DFT results

MgSiN₂ (R3m), +3% biaxial strain in the (0001) plane; SCAN; energy relative to the unstrained cell 23.59 meV/atom; mean in-plane stress, positive in tension 11.12 GPa
ordered Hg₀.₂₅Zn₀.₇₅S₀.₇₅Se₀.₂₅ (P3m1), +2% uniaxial strain along [1-100]; Stillinger-Weber (force field); energy relative to the unstrained cell 2.282 meV/atom; uniaxial stress, positive in tension 1.690 GPa
CoNiO₂ (P2/m), +1.2% biaxial strain in the (001) plane; rigid-ion Morse (force field) (remark: doubtful: it relaxed to a cell whose proportions differ from the given one's by over 8%); energy relative to the unstrained cell 2.619 meV/atom; mean in-plane stress, positive in tension 3.620 GPa
InGaO₃ (R3̄), +1.2% biaxial strain in the (0001) plane; GGA-PBEsol; energy relative to the unstrained cell 3.497 meV/atom; mean in-plane stress, positive in tension 4.374 GPa
ordered Sn₀.₅Si₀.₅O₂ (Cmmm), +3% shear strain between [010] and [100]; MACE-MPA-0 (machine-learned potential); energy relative to the unstrained cell 2.072 meV/atom; shear stress 2.158 GPa
MgW (Cmmm), +0.75% biaxial strain in the (001) plane; PET-OMAD-S (machine-learned potential); energy relative to the unstrained cell 2.309 meV/atom; mean in-plane stress, positive in tension 2.978 GPa
ordered ScIn₀.₅Ga₀.₅O₃ (P3̄m1), +1% biaxial strain in the (0001) plane; SevenNet-0 (machine-learned potential); energy relative to the unstrained cell 2.899 meV/atom; mean in-plane stress, positive in tension 3.616 GPa
K₂BiSbF₁₂ (Cmmm), +3% uniaxial strain along [100]; PET-OMAD-S (machine-learned potential); energy relative to the unstrained cell 1.051 meV/atom; uniaxial stress, positive in tension 0.624 GPa
TaMo (R3̄m), +3% biaxial strain in the (0001) plane; r2SCAN meta-GGA (remark: doubtful); energy relative to the unstrained cell 29.00 meV/atom
hawleyite (CdS), +1% uniaxial strain along [001]; r2SCAN meta-GGA; energy relative to the unstrained cell 0.174 meV/atom; uniaxial stress, positive in tension 0.272 GPa
SiC3 (P-4m2), +4.5% biaxial strain in the (001) plane, other dimensions held; PET-MAD-S 1.6+D3(BJ) (machine-learned potential); energy relative to the unstrained cell 62.45 meV/atom; mean in-plane stress, positive in tension 25.84 GPa
cotunnite HfO₂, -1.5% biaxial strain in the (100) plane; GGA-PBE; energy relative to the unstrained cell 5.610 meV/atom; mean in-plane stress, positive in tension -6.105 GPa